Task: estimate the PBEsol on HSE06 geometries result for F on O's site in rutile TiO2 in P42/mnm (charge 0, spin 1/2, about Cs symmetry, nucleus: Ti with 6 O at 1.88 to 2.01 Å, 2.84 Å from the atom with the most spin) (remark: not checked against measurements).
Answer: ⁴⁷Ti quadrupolar coupling constant 23.8 MHz

Q: What does HSE06 give for a Ti-on-Si substitution paired with a vacant Si site in 4H-carborundum (4H polytype, charge -3, spin 1/2, on the hexagonal site of Si and the quasi-cubic site of Si, about C1 symmetry, nucleus: Ti with 4 C at 1.85 to 2.19 Å, part of the defect, 4.32 Å from the atom with the most spin) (remark: not checked against measurements)?
A: The ⁴⁷Ti quadrupolar coupling constant is -47.7 MHz and the ηQ is 0.79.